Relaxed structures from a DFT study of an adlayer of OH on Al/Ru-terminated RuAl(110)

They can include metastable forms and reference structures, such as a clean host or a free molecule. Learned potentials proposed many of the starting structures, and made any amorphous part.

A slab (Al32H8O8Ru32), relaxed in rev-vdW-DF2 with the first 32 atoms held:
80
Lattice="10.3674 0 0 -3.4558 9.7744 0 0 0 22.5" pbc="T T F"
Ru 0.864 1.222 6
Al 3.456 1.222 6
Ru 6.048 1.222 6
Al 8.639 1.222 6
Al 0 3.665 6
Ru 2.592 3.665 6
Al 5.184 3.665 6
Ru 7.776 3.665 6
Ru -0.864 6.109 6
Al 1.728 6.109 6
Ru 4.32 6.109 6
Al 6.912 6.109 6
Al -1.728 8.553 6
Ru 0.864 8.553 6
Al 3.456 8.553 6
Ru 6.048 8.553 6
Al 0 0 8.116
Ru 2.592 0 8.116
Al 5.184 0 8.116
Ru 7.776 0 8.116
Ru -0.864 2.444 8.116
Al 1.728 2.444 8.116
Ru 4.32 2.444 8.116
Al 6.912 2.444 8.116
Al -1.728 4.887 8.116
Ru 0.864 4.887 8.116
Al 3.456 4.887 8.116
Ru 6.048 4.887 8.116
Ru -2.592 7.331 8.116
Al 0 7.331 8.116
Ru 2.592 7.331 8.116
Al 5.184 7.331 8.116
Al 3.436 1.23 10.145
Al 8.605 1.208 10.129
Al 5.165 3.645 10.108
Al 0.015 3.703 10.107
Al 1.71 6.118 10.132
Al 6.93 6.149 10.146
Al -1.75 8.548 10.181
Al 3.436 8.568 10.162
Ru 0.849 1.221 10.328
Ru 6.039 1.218 10.324
Ru 2.596 3.671 10.28
Ru 7.787 3.669 10.307
Ru -0.873 6.116 10.329
Ru 4.333 6.11 10.272
Ru 0.85 8.561 10.295
Ru 6.024 8.56 10.352
Ru -0.833 2.501 12.101
Ru 5.965 4.862 12.085
Ru 2.649 0.009 12.191
Ru 7.846 0.03 12.239
Ru 4.371 2.412 12.181
Ru 0.859 4.88 12.189
Ru 2.658 7.214 12.186
Ru 7.718 7.314 12.264
Al 1.792 2.456 12.418
Al 3.477 4.85 12.413
Al 0.01 7.319 12.45
Al 1.826 9.674 12.444
Al 0.095 0.005 12.543
Al 6.969 2.48 12.509
Al 8.613 4.874 12.527
Al 5.141 7.282 12.532
O 1.219 1.195 13.714
O 5.849 1.359 13.682
O 2.524 3.74 13.691
O -1.139 6.302 13.725
O 0.67 8.691 13.707
O 7.412 3.943 13.788
O 6.288 7.216 13.992
O 5.784 9.709 14.002
H 9.15 0.83 14.378
H 6.204 8.075 14.47
H 5.652 1.484 14.632
H 2.346 3.909 14.636
H 6.955 4.31 14.573
H -1.484 6.509 14.618
H 1.441 1.099 14.659
H 0.489 8.814 14.66

A slab (Al32H10O10Ru32), relaxed in rev-vdW-DF2 with the first 32 atoms held:
84
Lattice="10.3674 0 0 -3.4558 9.7744 0 0 0 22.5" pbc="T T F"
Ru 0.864 1.222 6
Al 3.456 1.222 6
Ru 6.048 1.222 6
Al 8.639 1.222 6
Al 0 3.665 6
Ru 2.592 3.665 6
Al 5.184 3.665 6
Ru 7.776 3.665 6
Ru -0.864 6.109 6
Al 1.728 6.109 6
Ru 4.32 6.109 6
Al 6.912 6.109 6
Al -1.728 8.553 6
Ru 0.864 8.553 6
Al 3.456 8.553 6
Ru 6.048 8.553 6
Al 0 0 8.116
Ru 2.592 0 8.116
Al 5.184 0 8.116
Ru 7.776 0 8.116
Ru -0.864 2.444 8.116
Al 1.728 2.444 8.116
Ru 4.32 2.444 8.116
Al 6.912 2.444 8.116
Al -1.728 4.887 8.116
Ru 0.864 4.887 8.116
Al 3.456 4.887 8.116
Ru 6.048 4.887 8.116
Ru -2.592 7.331 8.116
Al 0 7.331 8.116
Ru 2.592 7.331 8.116
Al 5.184 7.331 8.116
Al 3.453 1.273 10.147
Al -0.064 3.631 10.106
Al 1.695 6.163 10.111
Al -1.752 8.575 10.102
Al 8.634 1.247 10.165
Al 5.174 3.681 10.207
Al 6.837 6.088 10.178
Al 3.458 8.579 10.181
Ru 0.876 1.235 10.288
Ru 6.037 1.193 10.261
Ru 7.775 3.708 10.257
Ru -0.905 6.104 10.298
Ru 6.042 8.545 10.309
Ru 0.867 8.579 10.322
Ru 2.573 3.704 10.354
Ru 4.276 6.109 10.361
Ru 0.863 4.775 12.064
Ru -2.517 7.353 12.115
Ru -0.798 9.696 12.127
Ru 7.841 0.027 12.223
Al 6.826 2.524 12.162
Ru 2.619 7.212 12.219
Ru 4.323 2.334 12.254
Ru -0.855 2.48 12.263
Ru 6.071 4.944 12.332
Al 0.114 0.001 12.391
Al 0.081 7.227 12.412
Al 1.752 2.349 12.459
Al 5.236 7.392 12.518
Al 1.866 9.71 12.524
Al 3.522 4.727 12.558
Al -1.711 4.873 12.589
O 0.643 8.603 13.602
O 5.915 8.88 13.641
O 0.733 1.305 13.71
O 7.814 2.021 13.66
O -1.051 6.389 13.678
O 2.832 3.21 13.783
O 5.143 1.158 13.963
O 7.5 4.473 14.037
O 3.083 5.908 13.979
O 5.554 6.301 14.013
H 7.741 2.834 14.243
H 6.009 1.469 14.291
H 2.216 5.626 14.33
H 4.69 6.076 14.437
H 7.053 5.199 14.528
H 0.506 8.851 14.537
H 3.217 2.82 14.594
H -1.292 6.614 14.595
H 5.779 8.911 14.606
H 0.558 1.458 14.657

A slab (Al32H10O10Ru32), relaxed in rev-vdW-DF2 with the first 32 atoms held:
84
Lattice="10.3674 0 0 -3.4558 9.7744 0 0 0 22.5" pbc="T T F"
Ru 0.864 1.222 6
Al 3.456 1.222 6
Ru 6.048 1.222 6
Al 8.639 1.222 6
Al 0 3.665 6
Ru 2.592 3.665 6
Al 5.184 3.665 6
Ru 7.776 3.665 6
Ru -0.864 6.109 6
Al 1.728 6.109 6
Ru 4.32 6.109 6
Al 6.912 6.109 6
Al -1.728 8.553 6
Ru 0.864 8.553 6
Al 3.456 8.553 6
Ru 6.048 8.553 6
Al 0 0 8.116
Ru 2.592 0 8.116
Al 5.184 0 8.116
Ru 7.776 0 8.116
Ru -0.864 2.444 8.116
Al 1.728 2.444 8.116
Ru 4.32 2.444 8.116
Al 6.912 2.444 8.116
Al -1.728 4.887 8.116
Ru 0.864 4.887 8.116
Al 3.456 4.887 8.116
Ru 6.048 4.887 8.116
Ru -2.592 7.331 8.116
Al 0 7.331 8.116
Ru 2.592 7.331 8.116
Al 5.184 7.331 8.116
Al 0.031 3.678 10.141
Al 1.728 6.081 10.105
Al 6.906 6.051 10.145
Al 3.486 8.53 10.11
Al -1.676 8.59 10.125
Al 3.463 1.224 10.159
Al 8.639 1.201 10.156
Al 5.195 3.644 10.163
Ru 0.843 1.242 10.331
Ru 6.054 1.164 10.313
Ru 2.611 3.658 10.296
Ru 7.807 3.667 10.291
Ru -0.89 6.137 10.319
Ru 4.327 6.103 10.328
Ru 0.888 8.549 10.329
Ru 6.09 8.517 10.326
Ru 2.56 7.317 12.132
Ru 7.647 7.437 12.141
Ru 2.571 0.024 12.179
Ru 4.33 2.399 12.214
Ru 9.44 2.526 12.185
Ru 6.057 4.879 12.209
Ru 0.861 4.971 12.174
Ru 4.326 9.667 12.193
Al 6.871 2.442 12.31
Al 1.678 2.531 12.418
Al 3.426 4.834 12.412
Al -0.103 7.401 12.425
Al -1.75 4.972 12.536
Al 5.218 0.01 12.584
Al -0.009 0.126 12.563
Al 5.114 7.27 12.663
O 1.215 1.178 13.691
O 2.849 3.456 13.682
O 4.459 5.76 13.703
O -0.538 6.051 13.687
O 0.614 8.646 13.674
O 7.832 2.367 13.912
O 9.14 0.004 14.003
O 5.157 1.247 14.004
O 7.425 4.842 13.999
O 6.478 7.391 14.002
H 8.806 0.88 14.318
H 6.013 1.548 14.375
H 7.742 3.244 14.369
H 7.232 5.742 14.354
H 6.37 8.255 14.465
H 3.18 3.194 14.564
H 4.753 5.556 14.612
H -0.295 5.917 14.621
H 0.476 8.838 14.622
H 1.335 1.109 14.656

A slab (Al32H10O10Ru32), relaxed in rev-vdW-DF2 with the first 32 atoms held:
84
Lattice="10.3674 0 0 -3.4558 9.7744 0 0 0 22.5" pbc="T T F"
Ru 0.864 1.222 6
Al 3.456 1.222 6
Ru 6.048 1.222 6
Al 8.639 1.222 6
Al 0 3.665 6
Ru 2.592 3.665 6
Al 5.184 3.665 6
Ru 7.776 3.665 6
Ru -0.864 6.109 6
Al 1.728 6.109 6
Ru 4.32 6.109 6
Al 6.912 6.109 6
Al -1.728 8.553 6
Ru 0.864 8.553 6
Al 3.456 8.553 6
Ru 6.048 8.553 6
Al 0 0 8.116
Ru 2.592 0 8.116
Al 5.184 0 8.116
Ru 7.776 0 8.116
Ru -0.864 2.444 8.116
Al 1.728 2.444 8.116
Ru 4.32 2.444 8.116
Al 6.912 2.444 8.116
Al -1.728 4.887 8.116
Ru 0.864 4.887 8.116
Al 3.456 4.887 8.116
Ru 6.048 4.887 8.116
Ru -2.592 7.331 8.116
Al 0 7.331 8.116
Ru 2.592 7.331 8.116
Al 5.184 7.331 8.116
Al 3.47 1.28 10.133
Al -0.017 3.602 10.118
Al 1.737 6.189 10.123
Al -1.735 8.502 10.123
Al 8.633 1.222 10.161
Al 5.19 3.675 10.212
Ru 7.796 3.693 10.238
Al 6.894 6.1 10.172
Al 3.443 8.55 10.205
Ru 6.051 1.189 10.271
Ru -0.862 6.074 10.302
Ru 4.306 6.067 10.272
Ru 0.847 8.598 10.326
Ru 6.066 8.575 10.251
Ru 0.877 1.19 10.361
Ru 2.568 3.716 10.397
Ru 0.896 4.83 12.073
Ru -0.857 9.731 12.103
Ru 4.297 2.374 12.24
Ru 9.459 2.442 12.227
Al 6.798 2.545 12.185
Ru 7.724 7.343 12.217
Al 5.011 7.414 12.195
Ru 7.855 0.051 12.255
Ru 6.141 4.963 12.308
Ru 2.524 7.252 12.261
Al -0.079 7.302 12.393
Al 1.686 2.424 12.523
Al 1.824 9.751 12.488
Al 3.596 4.83 12.559
Al -1.654 4.869 12.573
Al -3.405 9.742 12.623
O 6.096 6.977 13.633
O 0.915 8.398 13.601
O 7.772 2.144 13.733
O -0.563 6.024 13.716
O 1.196 1.07 13.764
O 2.855 3.332 13.751
O 5.107 1.159 13.948
O 7.531 4.604 14.048
O 3.389 6.05 13.956
O 5.741 9.458 14.045
H 5.963 1.482 14.295
H 7.704 2.989 14.269
H 5.907 7.702 14.286
H 8.939 0.499 14.521
H 7.274 5.407 14.541
H 2.625 5.807 14.509
H 3.218 3.017 14.604
H 0.954 8.464 14.575
H 1.432 0.913 14.698
H -0.41 5.913 14.673

A slab (Al32H10O10Ru32), relaxed in rev-vdW-DF2 with the first 32 atoms held:
84
Lattice="10.3674 0 0 -3.4558 9.7744 0 0 0 22.5" pbc="T T F"
Ru 0.864 1.222 6
Al 3.456 1.222 6
Ru 6.048 1.222 6
Al 8.639 1.222 6
Al 0 3.665 6
Ru 2.592 3.665 6
Al 5.184 3.665 6
Ru 7.776 3.665 6
Ru -0.864 6.109 6
Al 1.728 6.109 6
Ru 4.32 6.109 6
Al 6.912 6.109 6
Al -1.728 8.553 6
Ru 0.864 8.553 6
Al 3.456 8.553 6
Ru 6.048 8.553 6
Al 0 0 8.116
Ru 2.592 0 8.116
Al 5.184 0 8.116
Ru 7.776 0 8.116
Ru -0.864 2.444 8.116
Al 1.728 2.444 8.116
Ru 4.32 2.444 8.116
Al 6.912 2.444 8.116
Al -1.728 4.887 8.116
Ru 0.864 4.887 8.116
Al 3.456 4.887 8.116
Ru 6.048 4.887 8.116
Ru -2.592 7.331 8.116
Al 0 7.331 8.116
Ru 2.592 7.331 8.116
Al 5.184 7.331 8.116
Al 3.421 1.277 10.145
Al 1.694 6.164 10.145
Al 8.631 1.298 10.162
Al 5.144 3.629 10.164
Al -0.052 3.657 10.151
Al 6.903 6.185 10.163
Al -1.78 8.544 10.151
Al 3.416 8.516 10.163
Ru 0.845 1.221 10.312
Ru 6.042 1.171 10.305
Ru 2.573 3.707 10.313
Ru 7.751 3.725 10.254
Ru -0.882 6.109 10.312
Ru 4.314 6.058 10.305
Ru 0.845 8.595 10.313
Ru 6.022 8.612 10.255
Ru 0.915 4.834 12.14
Ru -0.813 9.721 12.139
Ru 6.117 4.86 12.153
Ru 4.39 9.747 12.153
Ru 4.382 2.318 12.255
Ru -0.878 2.482 12.282
Al 6.942 2.456 12.263
Ru 2.654 7.205 12.255
Al 5.215 7.343 12.264
Ru -2.606 7.369 12.282
Al 1.8 2.368 12.377
Al 0.072 7.255 12.377
Al 3.589 4.764 12.53
Al 1.861 9.651 12.531
Al 0.062 0.005 12.556
Al -1.666 4.892 12.555
O 2.374 3.708 13.616
O 0.647 8.594 13.615
O 0.757 1.476 13.674
O -0.972 6.364 13.674
O 5.242 1.149 13.91
O 7.844 2.225 13.905
O 3.515 6.037 13.909
O 6.117 7.112 13.905
O 7.395 4.683 13.958
O 5.667 9.57 13.958
H 8.815 0.648 14.346
H 6.084 1.477 14.291
H 7.087 5.535 14.345
H 4.357 6.365 14.29
H 7.729 3.101 14.366
H 6.002 7.989 14.367
H 0.665 1.6 14.637
H 2.23 3.92 14.557
H -1.065 6.489 14.637
H 0.503 8.805 14.557

A slab (Al32H12O12Ru32), relaxed in rev-vdW-DF2 with the first 32 atoms held:
88
Lattice="10.3674 0 0 -3.4558 9.7744 0 0 0 22.5" pbc="T T F"
Ru 0.864 1.222 6
Al 3.456 1.222 6
Ru 6.048 1.222 6
Al 8.639 1.222 6
Al 0 3.665 6
Ru 2.592 3.665 6
Al 5.184 3.665 6
Ru 7.776 3.665 6
Ru -0.864 6.109 6
Al 1.728 6.109 6
Ru 4.32 6.109 6
Al 6.912 6.109 6
Al -1.728 8.553 6
Ru 0.864 8.553 6
Al 3.456 8.553 6
Ru 6.048 8.553 6
Al 0 0 8.116
Ru 2.592 0 8.116
Al 5.184 0 8.116
Ru 7.776 0 8.116
Ru -0.864 2.444 8.116
Al 1.728 2.444 8.116
Ru 4.32 2.444 8.116
Al 6.912 2.444 8.116
Al -1.728 4.887 8.116
Ru 0.864 4.887 8.116
Al 3.456 4.887 8.116
Ru 6.048 4.887 8.116
Ru -2.592 7.331 8.116
Al 0 7.331 8.116
Ru 2.592 7.331 8.116
Al 5.184 7.331 8.116
Al 3.493 1.207 10.1
Al 8.643 1.21 10.118
Al 0.003 3.653 10.118
Al 5.221 3.651 10.1
Al 1.731 6.097 10.118
Al 6.949 6.094 10.1
Al -1.691 8.538 10.101
Al 3.459 8.54 10.118
Ru 6.056 1.219 10.319
Ru 7.784 3.662 10.319
Ru -0.856 6.106 10.319
Ru 0.872 8.55 10.318
Ru 0.872 1.209 10.415
Ru 2.6 3.652 10.415
Ru 4.328 6.096 10.415
Ru 6.055 8.54 10.415
Ru 2.609 0.084 12.126
Ru 9.466 2.407 12.128
Ru 4.336 2.527 12.126
Ru 0.827 4.851 12.128
Ru 6.064 4.971 12.126
Ru 2.555 7.294 12.128
Ru -2.575 7.414 12.126
Ru 4.283 9.737 12.128
Al 5.158 0.018 12.481
Al 6.886 2.462 12.482
Al 8.614 4.905 12.482
Al -0.026 7.349 12.482
Al 10.308 0.013 12.673
Al 1.668 2.457 12.674
Al 3.397 4.9 12.674
Al 5.125 7.343 12.674
O 6.332 0.997 13.708
O 8.061 3.44 13.708
O -0.58 5.884 13.708
O 1.149 8.328 13.707
O 2.119 1.136 14.015
O 9.887 1.298 13.991
O 3.847 3.578 14.014
O 1.248 3.743 13.991
O 5.574 6.022 14.015
O 2.976 6.185 13.991
O 7.303 8.466 14.014
O 4.704 8.629 13.991
H 6.82 0.572 14.449
H 2.965 1.444 14.393
H 8.55 3.015 14.448
H 4.694 3.885 14.392
H -0.091 5.46 14.448
H 6.422 6.329 14.392
H 1.638 7.902 14.448
H -2.218 8.773 14.392
H 0.314 1.528 14.521
H 2.041 3.973 14.521
H 3.77 6.416 14.521
H 5.498 8.859 14.521

A slab (Al32H12O12Ru32), relaxed in rev-vdW-DF2 with the first 32 atoms held:
88
Lattice="10.3674 0 0 -3.4558 9.7744 0 0 0 22.5" pbc="T T F"
Ru 0.864 1.222 6
Al 3.456 1.222 6
Ru 6.048 1.222 6
Al 8.639 1.222 6
Al 0 3.665 6
Ru 2.592 3.665 6
Al 5.184 3.665 6
Ru 7.776 3.665 6
Ru -0.864 6.109 6
Al 1.728 6.109 6
Ru 4.32 6.109 6
Al 6.912 6.109 6
Al -1.728 8.553 6
Ru 0.864 8.553 6
Al 3.456 8.553 6
Ru 6.048 8.553 6
Al 0 0 8.116
Ru 2.592 0 8.116
Al 5.184 0 8.116
Ru 7.776 0 8.116
Ru -0.864 2.444 8.116
Al 1.728 2.444 8.116
Ru 4.32 2.444 8.116
Al 6.912 2.444 8.116
Al -1.728 4.887 8.116
Ru 0.864 4.887 8.116
Al 3.456 4.887 8.116
Ru 6.048 4.887 8.116
Ru -2.592 7.331 8.116
Al 0 7.331 8.116
Ru 2.592 7.331 8.116
Al 5.184 7.331 8.116
Al 1.808 6.115 10.037
Al 3.416 1.225 10.118
Al 3.468 8.479 10.149
Al -1.804 8.581 10.118
Al 8.68 1.296 10.248
Al -0.009 3.621 10.174
Al 5.188 3.699 10.175
Al 6.873 6.126 10.232
Ru 0.902 8.57 10.245
Ru 0.855 1.176 10.348
Ru 6.029 1.176 10.253
Ru 2.554 3.647 10.312
Ru 7.781 3.698 10.279
Ru -0.817 6.175 10.275
Ru 4.306 6.09 10.363
Ru 6.006 8.547 10.403
Ru 0.86 5.268 12.054
Ru 7.368 0.105 12.191
Ru 4.594 2.191 12.158
Ru -0.328 9.228 12.156
Al 2.074 2.015 12.32
Ru 6.028 4.816 12.34
Al -1.736 5.024 12.346
Ru -2.348 7.439 12.271
Ru 1.889 7.444 12.289
Al 9.968 0.168 12.439
Ru -0.569 2.783 12.448
Al 3.489 4.609 12.385
Al 7.201 2.555 12.494
Al 4.725 7.413 12.489
O 6.196 6.766 13.39
O 1.132 2.394 13.831
Al 4.9 0.275 13.943
O 3.507 7.251 13.885
O 6.715 3.501 14.018
O -1.268 4.27 13.965
O -3.339 9.622 14.128
O 3.033 4.635 14.162
Al 0.069 7.477 14.219
O 6.672 0.047 14.255
H 1.427 3.228 14.256
H 3.422 6.356 14.304
H 6.437 6.802 14.337
O 4.599 2.009 14.405
H 7.55 3.836 14.446
O -1.729 7.546 14.371
H 0.401 0.688 14.544
H -0.565 4.779 14.475
H -2.207 8.419 14.516
H 3.412 8.883 14.504
H 5.418 2.543 14.595
H 3.514 3.919 14.631
H 1.377 5.628 14.991
O 0.465 5.97 15.078
O 0.675 8.937 15.214
H 0.751 9.001 16.182

A slab (Al32H12O12Ru32), relaxed in rev-vdW-DF2 with the first 32 atoms held:
88
Lattice="10.3674 0 0 -3.4558 9.7744 0 0 0 22.5" pbc="T T F"
Ru 0.864 1.222 6
Al 3.456 1.222 6
Ru 6.048 1.222 6
Al 8.639 1.222 6
Al 0 3.665 6
Ru 2.592 3.665 6
Al 5.184 3.665 6
Ru 7.776 3.665 6
Ru -0.864 6.109 6
Al 1.728 6.109 6
Ru 4.32 6.109 6
Al 6.912 6.109 6
Al -1.728 8.553 6
Ru 0.864 8.553 6
Al 3.456 8.553 6
Ru 6.048 8.553 6
Al 0 0 8.116
Ru 2.592 0 8.116
Al 5.184 0 8.116
Ru 7.776 0 8.116
Ru -0.864 2.444 8.116
Al 1.728 2.444 8.116
Ru 4.32 2.444 8.116
Al 6.912 2.444 8.116
Al -1.728 4.887 8.116
Ru 0.864 4.887 8.116
Al 3.456 4.887 8.116
Ru 6.048 4.887 8.116
Ru -2.592 7.331 8.116
Al 0 7.331 8.116
Ru 2.592 7.331 8.116
Al 5.184 7.331 8.116
Al 3.431 1.226 10.119
Al 8.646 1.26 10.107
Al 5.174 3.589 10.085
Al 1.729 6.096 10.095
Al 6.961 6.166 10.145
Al 0.002 3.653 10.164
Ru 7.748 3.705 10.232
Al -1.746 8.536 10.156
Al 3.465 8.533 10.166
Ru 6.036 1.163 10.326
Ru -0.846 6.122 10.33
Ru 4.344 6.063 10.263
Ru 6.052 8.58 10.255
Ru 0.864 1.247 10.417
Ru 0.887 8.548 10.382
Ru 2.605 3.685 10.524
Ru 7.871 0.09 12.137
Ru 4.356 2.364 12.149
Ru 5.816 4.93 12.051
Ru -0.786 9.689 12.127
Ru 9.363 2.477 12.22
Ru 0.862 4.939 12.204
Ru 2.627 7.114 12.164
Al 6.853 2.566 12.274
Ru 7.659 7.357 12.287
Al 8.441 4.945 12.364
Al 5.086 7.443 12.413
Al 0.095 0.04 12.598
Al -0.084 7.289 12.559
Al 1.92 9.665 12.61
Al 1.859 2.325 12.681
Al 3.528 4.853 13.336
O 0.515 3.272 13.52
O 0.618 8.735 13.64
O 1.427 0.826 13.801
O 5.222 1.256 13.93
O 7.727 2.461 13.913
O 9.169 0.04 13.981
O 3.074 3.172 14.006
O 0.204 6.145 13.989
O 6.174 7.337 13.951
O 5.2 4.869 14.121
O 8.338 4.961 14.244
O 2.856 6.272 14.249
H 8.88 0.906 14.346
H 6.059 1.622 14.3
H 7.845 3.363 14.332
H -0.626 5.712 14.352
H 6.052 8.193 14.433
H 0.37 3.494 14.458
H 7.608 5.536 14.544
H 5.446 5.758 14.473
H 1.889 6.224 14.462
H 3.734 2.692 14.554
H 0.464 8.898 14.59
H 1.615 0.582 14.723

A slab (Al32H14O14Ru32), relaxed in rev-vdW-DF2 with the first 32 atoms held:
92
Lattice="10.3674 0 0 -3.4558 9.7744 0 0 0 22.5" pbc="T T F"
Ru 0.864 1.222 6
Al 3.456 1.222 6
Ru 6.048 1.222 6
Al 8.639 1.222 6
Al 0 3.665 6
Ru 2.592 3.665 6
Al 5.184 3.665 6
Ru 7.776 3.665 6
Ru -0.864 6.109 6
Al 1.728 6.109 6
Ru 4.32 6.109 6
Al 6.912 6.109 6
Al -1.728 8.553 6
Ru 0.864 8.553 6
Al 3.456 8.553 6
Ru 6.048 8.553 6
Al 0 0 8.116
Ru 2.592 0 8.116
Al 5.184 0 8.116
Ru 7.776 0 8.116
Ru -0.864 2.444 8.116
Al 1.728 2.444 8.116
Ru 4.32 2.444 8.116
Al 6.912 2.444 8.116
Al -1.728 4.887 8.116
Ru 0.864 4.887 8.116
Al 3.456 4.887 8.116
Ru 6.048 4.887 8.116
Ru -2.592 7.331 8.116
Al 0 7.331 8.116
Ru 2.592 7.331 8.116
Al 5.184 7.331 8.116
Al 3.392 1.246 10.085
Al -0.001 3.591 10.144
Al 1.852 6.096 10.057
Al 3.506 8.527 10.055
Al -1.817 8.575 10.083
Al 8.69 1.25 10.217
Al 5.181 3.738 10.154
Al 6.849 6.064 10.241
Ru 5.994 1.173 10.297
Ru 2.575 3.67 10.271
Ru 7.788 3.662 10.269
Ru -0.794 6.167 10.342
Ru 0.836 1.186 10.359
Ru 4.328 6.155 10.428
Ru 0.835 8.55 10.445
Ru 6.011 8.556 10.465
Ru 0.658 5.274 12.016
Ru 4.483 2.24 12.118
Ru -2.483 7.383 12.149
Ru 2.311 7.62 12.054
Ru -0.571 9.51 12.102
Ru 3.989 9.716 12.177
Al 1.983 2.242 12.25
Al 7.177 2.401 12.307
Al 3.369 4.762 12.335
Ru 5.968 4.639 12.423
Al 8.444 4.969 12.386
Ru -0.524 2.888 12.47
Al 0.056 0.049 12.619
Al 5.093 7.059 12.841
O 9.06 1.038 13.393
O 6.284 8.276 13.596
Al 0.158 7.409 13.726
Al 4.908 0.151 13.781
O 1.393 0.09 13.928
O 1.199 2.641 13.853
O 6.741 3.15 13.917
O 3.581 7.314 13.908
O -1.409 4.225 14.014
O 6.674 0.035 14.228
H 1.616 3.46 14.209
O 3.011 4.702 14.15
O 5.641 5.787 14.177
O -1.591 7.299 14.216
H 8.722 0.988 14.311
O 4.548 1.853 14.289
O 0.639 5.762 14.303
H 1.501 0.957 14.38
H 7.543 3.546 14.363
H -0.647 4.716 14.426
H 3.398 6.462 14.373
H -1.781 8.26 14.415
H 3.398 8.848 14.443
H 5.376 2.363 14.511
H 1.572 5.497 14.501
H 6.546 5.83 14.537
H 6.596 8.101 14.506
H 3.716 4.252 14.652
O 0.776 8.665 14.972
H 1.018 8.534 15.905

A slab (Al32H14O14Ru32), relaxed in rev-vdW-DF2 with the first 32 atoms held:
92
Lattice="10.3674 0 0 -3.4558 9.7744 0 0 0 22.5" pbc="T T F"
Ru 0.864 1.222 6
Al 3.456 1.222 6
Ru 6.048 1.222 6
Al 8.639 1.222 6
Al 0 3.665 6
Ru 2.592 3.665 6
Al 5.184 3.665 6
Ru 7.776 3.665 6
Ru -0.864 6.109 6
Al 1.728 6.109 6
Ru 4.32 6.109 6
Al 6.912 6.109 6
Al -1.728 8.553 6
Ru 0.864 8.553 6
Al 3.456 8.553 6
Ru 6.048 8.553 6
Al 0 0 8.116
Ru 2.592 0 8.116
Al 5.184 0 8.116
Ru 7.776 0 8.116
Ru -0.864 2.444 8.116
Al 1.728 2.444 8.116
Ru 4.32 2.444 8.116
Al 6.912 2.444 8.116
Al -1.728 4.887 8.116
Ru 0.864 4.887 8.116
Al 3.456 4.887 8.116
Ru 6.048 4.887 8.116
Ru -2.592 7.331 8.116
Al 0 7.331 8.116
Ru 2.592 7.331 8.116
Al 5.184 7.331 8.116
Al -1.743 8.549 10.007
Al 3.534 8.494 10.043
Al 3.376 1.246 10.097
Al 1.843 6.073 10.057
Ru 5.996 1.152 10.239
Al 8.674 1.298 10.237
Al 0.022 3.572 10.179
Al 5.193 3.718 10.162
Al 6.867 6.064 10.208
Ru 2.577 3.661 10.306
Ru 7.793 3.691 10.254
Ru 0.825 1.142 10.374
Ru -0.756 6.135 10.395
Ru 4.339 6.138 10.403
Ru 0.936 8.578 10.455
Ru 6.02 8.579 10.569
Ru 2.377 7.553 12.037
Ru 4.43 2.231 12.107
Ru 0.79 5.195 12.086
Ru -2.471 7.5 12.063
Ru -0.564 9.28 12.109
Ru 4.089 9.71 12.09
Al 7.051 2.415 12.296
Al 1.983 2.085 12.361
Ru 5.977 4.725 12.402
Al 3.41 4.757 12.42
Al 8.442 5.041 12.367
Ru -0.813 2.712 12.457
Al 10.231 0.192 12.835
Al 5.282 7.194 12.93
O 1.094 3.353 13.346
O 1.575 0.676 13.615
Al 5.014 0.111 13.656
O 6.619 8.328 13.747
O 6.598 3.2 13.908
O 3.693 7.417 13.857
O 8.848 4.264 13.992
O 6.799 0.142 14.145
O 9.488 1.278 14.129
Al -0.263 7.614 14.062
O 4.487 1.758 14.241
O 3.098 4.883 14.242
O 5.711 5.856 14.202
O 0.503 5.973 14.237
H 1.269 3.528 14.293
H 3.475 6.555 14.31
H 8.557 1.073 14.365
H 7.408 3.547 14.366
H -0.719 4.69 14.382
H 3.538 8.971 14.409
H 5.253 2.344 14.49
H 1.435 5.867 14.539
H 7.25 8.069 14.5
H 1.699 0.722 14.582
H 6.616 5.852 14.561
H 3.894 4.64 14.751
O 0.925 8.724 14.984
O -1.681 7.611 15.186
H 0.827 8.989 15.915
H -1.66 7.034 15.966
